Calculated properties

formula & space group & system & theory & remark & result \\
\hline
hydroxylated monoclinic HfO2(-111), with 2.3 terminal OH, 2.3 bridging OH and 2.3 H2O per nm² & - & surface Hf atom (bonded to 6 O, and to N of the adsorbate; 1.9 Å below the adsorbate-free surface's top heavy atom) beside intact adsorbed Hf(NEtMe)4, coverage 0.76 per nm² & r²SCAN ΔSCF on r²SCAN+rVV10 geometries & its lab check passed, but had no case like this; its calibration, in a metal, may not carry over; at best metastable, as a reacted form is lower; a bond of the surface opens; less sure for a transition metal in a compound & E$_B$(Hf 4f7/2) (adsorbate-free surface E$_{vac}$ = 0, calibrated to one experimental line) 20.96 eV \\
bare rhodium (111) substrate & - & band of the Si-Cl stretch of Cl bonded to Rh and Si (one mode per cell) at the reacting site before the step SiH2Cl* → SiH2* + Cl* (earlier: SiH2Cl2 dissociates at its bond to Cl), slab model with a cell area of 1.0 nm² & r²SCAN+rVV10 & - & avg. bond length (stretching bonds) 2.173 Å; Cartesian interatomic force constant along the bond 7.0 eV/Å²; relative weight of the specified vibration in the band 55 % \\
dried amorphous SiO2, with strained, exposed Si and 1.4 free OH per nm² & - & Ta atom (bonded to 5 N, and to O of the surface) of intact adsorbed Ta(NMe2)5, coverage 0.69 per nm² & r²SCAN on r²SCAN+rVV10 geometries & one small patch, and a learned potential made the glass; the surface is metastable, as it has a lower form; at best metastable, as a reacted form is lower & Q$_{Bader}$ of Ta (ground state) 2.62 e; Bader charge of Ta with the core hole (hole charge included) 2.31 e; Bader electron gain ΔN of the adsorbate in response to core ionization (overestimates the transferred charge) 0.17 \\
4H-SiC & P63mc & Tc on Si's site, 4H polytype, charge 0, spin 1/2, on the quasi-cubic site of Si, about C1 symmetry, nucleus: Si with 4 C at 1.88 to 1.89 Å, 3.09 Å from the atom with the most spin, mean of 2 alike & HSE06 & - & net spin within the atom's Voronoi cell 0.016 electrons; s-orbital spin population in the atom's PAW sphere 0.004 electrons; l = 1 component of the spin population in the atom's PAW sphere 0.009 electrons; d contribution to the site's PAW-sphere spin magnetisation 0.001 electrons \\
Ge(110), with one H on each top Ge atom & - & etch step (*Ge)(*GeH)2Ge(OH) + H2O(g) → (*GeH)2Ge(OH)2 + *GeH (H2O breaking the Ge-Ge back bond), 1.36 nm² cell & RPBE//r²SCAN+rVV10 & not checked against measurements & E$_{ads}$ = E(surface + reactant) − E(surface) − E(reactant) -0.11 eV; ΔE (separated reactants → product) 0.54 eV \\
rhombohedral lanthanum aluminate & R$\bar{3}$c & indium substituting for lanthanum (InLa) & DD-RSH-CAM & this charge state isn't settled & r$_{min}$(In–O), charge state q = +2 2.20 Å; distance of the In atom from the lattice site, charge +2 0.51 Å; r$_{min}$(In–O), charge state q = 0 2.25 Å; distance of the In atom from the lattice site, charge 0 0.21 Å; r$_{min}$(In–O), charge state q = -2 2.68 Å; distance of the In atom from the lattice site, charge -2 0.01 Å \\
monoclinic zirconia & P2$_1$/c & yttrium–carbon defect pair (YZr–CO), charge +3, at a 3-fold site of O, C1 symmetry, atom: the defect's C, with 2 O and 2 Zr as neighbours & r²SCAN & - & on-site force constant along the stiffest axis (all other atoms fixed) 51.1 eV/Å²; second-largest eigenvalue of the single-atom Hessian (all other atoms frozen) 42.3 eV/Å²; self-force constant along the softest principal axis with the rest of the lattice frozen 11.3 eV/Å² \\
transfer of hfac from adsorbed Ir(hfac)(CO)$_2$ to the Ir(100) surface to leave adsorbed Ir(CO)$_2$ & - & hfac: hexafluoroacetylacetonate & optB88-vdW//rev-vdW-DF2 & the same calculation in rev-vdW-DF2 missed its lab check; the barrier may be too low, as DFT didn't follow the whole path; it probably has a faster way to split & activation barrier relative to the adsorbed reactant 0.92 eV; apparent activation energy relative to the gas-phase reactant -2.56 eV \\
β-Si3N4(10-10) with 4.5 NH2 and 4.5 NH per nm² & - & band of the Hf-N stretch of N bonded to two C and Hf (mixed with the rock of CH3 bonded to N; 2 modes per cell) at the reacting site after the step N-H* + Hf(NMe2)4 → N-Hf(NMe2)3* + HNMe2, 1.3 nm² cell & r²SCAN+rVV10 & the product may have lower forms & avg. bond length (stretching bonds) 2.059 Å; Cartesian interatomic force constant along the bond 16.1 eV/Å² \\
amorphous InGaZnO_x (In/Ga/Zn molar ratio 10/1/1) & - & In atom (neighbours O at 2.10, 2.15, 2.20, 2.25 and 2.63 Å; H at 1.98 Å; nearest metal Zn at 3.07 Å; 1.98 Å from the defect) at an O vacancy holding one H (charge 0; as H on metal; the missing O was bonded to 4 In; nearest metals In at 1.9 Å, In at 2.0 Å, In at 2.5 Å, In at 2.9 Å and In at 4.1 Å) & HSE06 on r²SCAN geometries & not checked against measurements; a learned potential made the glass; it may ionize in a larger cell; this method's Ga and In couplings were 30 to 70% too small in two measured radicals; the isotropic part lacks core polarization; this form is never the stable one in HSE06 & Fermi contact term for ¹¹⁵In 642 MHz; smallest-magnitude principal value of the ¹¹⁵In hyperfine tensor 613 MHz; principal ¹¹⁵In hyperfine coupling constant of intermediate magnitude 617 MHz; ¹¹⁵In A-tensor principal value (largest by absolute value) 696 MHz \\
the reaction SiH2Cl2* → SiHCl2* + H* on Si-terminated TaSi2(10-12) precovered with 3.9 N(CH3)2 per nm² & - & 1.53 nm² cell & r²SCAN+rVV10//rev-vdW-DF2 & the same calculation in rev-vdW-DF2 missed its lab check on clean surfaces' barriers; the layer rearranges into a higher form than its reference, and a lower one may exist; getting through the layer probably has a higher barrier & apparent activation energy relative to the gas-phase reactant -0.15 eV \\
amorphous InGaZnO4 with 6.9 OH per nm² & - & band of the Si-O stretch of OH bonded to Ga and Si (one mode per cell) at the reacting site after the step O-SiH2(NHtBu)* + H2O → O-SiH2(OH)* + tBuNH2 (earlier: SiH2(NHtBu)2 binds at O-H and loses NHtBu as tBuNH2), 1.2 nm² cell & rev-vdW-DF2 & not checked against measurements; one small patch, and a learned potential made the glass; the product may have lower forms & IR band intensity per simulation cell (electric field along the surface normal) 55 km/mol \\
monoclinic gallium oxide & - & zinc–aluminum defect pair (ZnGa–AlGa), charge -1, on the Ga site with 6 O at 1.94 to 2.07 Å, atom: Al with 6 O at 1.84 to 2.03 Å, part of the defect & HSE06 ΔSCF on r²SCAN geometries & such values missed their lab check, which had only other elements & Al 2p core-level shift with respect to Al_Ga in the 0 charge state -0.55 eV \\
transition state for O diffusion into Si-terminated ZrSi$_2$(021) & - & axes c < a < b, 1.6 O atoms/nm², between its most stable site on the surface and that up to 2.58 Å deep & rev-vdW-DF2 & - & frozen-host vibration frequency of the oxygen atom for the softer of its two modes transverse to the path 267 cm-1; O vib. freq. (fixed host, higher of 2 modes ⊥ to path) 665 cm-1 \\
non-crystalline In-Zn oxide of metal composition In:Zn = 1:5 & - & In atom (bonded to 5 O at 2.09 to 2.22 Å), defect-free, melt-quenched sample 3 & LAK on r²SCAN geometries & such values missed their lab check, which had only other elements; a learned potential made the glass & ¹¹⁵In quadrupole coupling C_Q (eQV_zz/h) 146 MHz \\
amorphous InGaZnO_x (In/Ga/Zn molar ratio 1/1/2) & - & O atom (neighbours Ga at 1.81 Å (which has 4 O), Ga at 2.01 Å (4 O), In at 2.11 Å (4 O); 2.4 Å from the defect) at interstitial H (charge -1; as H on metal; nearest metals Ga at 1.6 Å, In at 2.2 Å, Zn at 2.6 Å, Zn at 2.7 Å and Ga at 3.6 Å) & HSE06 ΔSCF on r²SCAN geometries & not checked against measurements; a learned potential made the glass; usually not the lowest form at this charge; includes a lasting rearrangement of the glass; without the cell's charged background, about 0.2 eV higher per unit of positive charge & XPS chemical shift ΔE$_b$ of the O 1s level relative to its mean in the defect-free film 0.01 eV \\
surface step RuCl₂(CO)₃* + B* → RuCl(CO)₃* + BCl* on an Ru(0001) slab carrying 23.9 preadsorbed B atoms per nm² & - & 1.59 nm² cell & r²SCAN+rVV10//rev-vdW-DF2 & the same calculation in rev-vdW-DF2 missed its lab check on clean surfaces' barriers; an adsorbed state may be short-lived; the barrier may be too high, as the path starts above the reactants' lowest state; the surface itself rearranges; the layer rearranges into a higher form than its reference, and a lower one may exist; the search may have missed a lower arrangement of the layer & E$_a$ relative to separately adsorbed reactants 2.13 eV \\
interstitial H near the SiO$_2$/Si(110) interface & - & a-SiO$_2$ at 3.0 Å from interface 2, q = +1 with 1 bonded O, q = -1 with 1 bonded Si, Fermi level at E$_V$(Si), against gas-phase H$_2$ molecules & HSE06 & one site in one model; its rebonding leaves an atom further out short of a bond; the H stays a proton, with its electrons on the stack's own atoms; not checked against measurements & formation energy (q = 0) 1.91 eV \\
titanium disilicide & Cmcm & chromium diffusion by exchange with a vacancy, Ti-site substitution plus Ti vacancy, a < c < b cell convention & r²SCAN & - & QTAIM charge of Cr in the ground-state configuration 0.62 e; local magnetic moment on Cr in the most stable configuration 1.88 μ_B; defect relaxation volume in the ground state -8.6 Å³; minimum Cr-Si distance in the ground state 2.48 Å \\
uncoated TiN(100) substrate & - & ordered monolayer of the phosphonic acid C11H23O3P (R-PO(OH)2 → RPO3H* + ½ H2, R = undec-10-enyl) & BEEF-vdW on rev-vdW-DF2 geometries & not checked against measurements; a small difference, which magnifies errors & differential reaction energy per molecule from 3.20 to 3.74 molecules/nm² (negative = favorable) -3.4 eV; differential reaction energy per molecule from 3.74 to 4.48 molecules/nm² (negative = favorable) -1.9 eV \\
AlN(0001) with three F for every four top Al atoms, after adsorption of 2.0 HF per nm² & - & in-plane supercell area: 1.00 nm2 & r²SCAN+rVV10 & a rebuilt layer, which a real surface needn't reach; the polar slab has an unscreened field & number of back bonds broken in the simulation cell 4 \\
Al$_3$Ru$_2$ & I4/mmm & magnesium diffusion by exchange with a vacancy, substituting for Ru, as a complex with a vacant Ru site & RPBE on r²SCAN geometries & not checked against measurements & E$_b$(solute–vacancy), with E$_b$ > 0 for attraction 0.34 eV \\
(0001)-oriented α-Al$_2$O$_3$ with its surface hydroxylated to 15.3 bridging OH per nm² & - & C atom (in C4H13AlNO; bonded to 2 H, N and C) of the adsorbed product of the step O-AlH2(NEtMe2)* + H2O → O-AlH(OH)(NEtMe2)* + H2 (earlier: AlH3(NEtMe2) binds at O-H and loses H as H2), at a coverage of 0.73/nm² & HSE06 ΔSCF on r²SCAN+rVV10 geometries & its lab check passed, but had no case like this; the product may have lower forms & E$_B$(C 1s) (adsorbate-free surface E$_{vac}$ = 0, calibrated to one experimental line) 290.08 eV \\
gaseous MnCp(CO)(OH2) & - & name: aqua(carbonyl)(cyclopentadienyl)manganese & binary-encounter-Bethe (BEB) theory on G0W0 levels//ωB97X-D3(BJ) & not checked against measurements; a ground state's spin is unsure & Maxwellian-averaged ionization rate coefficient at an electron temperature of 2 eV 1.5e-15 m³/s; Maxwellian-averaged ionization rate coefficient at an electron temperature of 3 eV 7.5e-15 m³/s; Maxwellian-averaged ionization rate coefficient at an electron temperature of 5 eV 3.6e-14 m³/s; Maxwellian-averaged ionization rate coefficient at an electron temperature of 10 eV 1.6e-13 m³/s \\
non-crystalline Ga-Zn oxide of metal composition Ga:Zn = 1:1 & - & O atom (bonded to 2 Ga and 1 Zn; 3.10 Å from the defect) at interstitial H (charge +1; as a hydroxyl; nearest metals Zn at 2.5 Å, Ga at 2.5 Å, Zn at 2.5 Å, Zn at 2.6 Å and Ga at 2.8 Å) & HSE06 on r²SCAN geometries & such values missed their lab check; a learned potential made the glass; includes a lasting rearrangement of the glass; the sign means little, as η is near 1 & ¹⁷O quadrupolar coupling constant C_Q -4.62 MHz \\
TaN & P-62m & Rh migration by the vacancy mechanism, on Ta's site, paired with a vacancy of Ta & r²SCAN & not checked against measurements; may not be converged with the cell's size & E$_b$(solute–vacancy), with E$_b$ > 0 for attraction -0.04 eV \\
wurtzite GaN & P63mc & In on Ga's site next to interstitial N, net spin 1 μB at charge 0 and 0 μB at charge -1 & DD-r²SCAN + one-dimensional multiphonon theory with HSE06 coupling & the pair isn't bound at some charges; such values missed their lab check badly, and real capture can be far faster & electron capture cross-section σ$_n$ at 300 K via direct multiphonon emission, defect charge q = 0 before capture 2.7e-15 cm² \\
Zr impurity at the coincidence-matched Ru(0001)/Ta(110) (bcc) heterointerface & - & areal solute density 1/0.76 nm⁻², commensurate 6:5 surface cells, θ = 19.5°, ε(Ta) = 0.2%, -1.8% & PBEsol & the same calculation in r2SCAN missed its lab check; an idealized interface, with no sites tried inside the Ta; the conductor would break within itself first & Rice-Wang change in work of separation per solute atom, solute on the Ta fracture surface (negative if embrittling) 1.07 eV \\
H/Si(110) (1 ML, one H on each top Si) & - & F atom (bonded to Si of the surface; accepting an H bond from N) of reacted NF3 (split into F2HN (with H from the slab, with no bond to the surface) and F (on Si)), at a coverage of 0.80/nm² & HSE06 ΔSCF on r²SCAN+rVV10 geometries & not checked against measurements; other products may be lower & F 1s XPS chemical shift referenced to the F atom bonded to N in the free NF$_3$ molecule -4.50 eV \\
non-crystalline In-Ga oxide of metal composition In:Ga = 1:2 & - & Ga atom (neighbours O at 1.95, 1.97, 1.98 and 2.12 Å; H at 1.59 Å; nearest metal Ga at 3.02 Å; 1.59 Å from the defect) at an O vacancy holding two H (charge 0; as two H on metals; the missing O was bonded to 3 Ga; nearest metals Ga at 1.9 Å, Ga at 2.3 Å, Ga at 2.4 Å, Ga at 2.9 Å and Ga at 3.0 Å) & LAK on r²SCAN geometries & such values missed their lab check; a learned potential made the glass & C_Q (e²qQ/h) of ⁷¹Ga -23.6 MHz; η$_Q$ 0.64 \\
porous organosilicate glass (SiCOH) with two methyl groups to three Si (modelled as Si27C18O45H54) & - & reaction Si-CH3 + CH3OH → Si-OCH3 + CH4 of one molecule with one Si-CH3 bond, at one 1.85 Å bond picked for a low product, with the attacked Si bonded to 3 O and 1 C, and the leaving C to 3 H and 1 Si at angles of 111°, 111° and 112° to the bond, with the molecule beside it, before it reacts & r²SCAN+rVV10 & the glass is a bond-switching model & Si–C distance (attacked atom to leaving atom) 1.84 Å; distance from the molecule-derived O to the attacked Si site 3.79 Å; d(O_molecule–H_transferred) 0.97 Å; C(leaving)–H(transferred) distance 3.25 Å \\
manganese at a Σ5 (001) twist grain boundary in face-centered cubic copper & - & occupying Cu lattice sites, 3.13 solutes per nm² & LDA + Landauer transport & the same calculation in r2SCAN missed its lab check on pure metals' clean boundaries; what a magnetic solute adds depends strongly on the functional; may not be converged & change in specific resistance relative to the clean grain boundary 0.125 fΩ m²; area-normalized resistance 0.285 fΩ m²; mean reflection coefficient for electrons 24.1 %; areal Landauer conductance 0.8430 ×10¹⁵ S/m² \\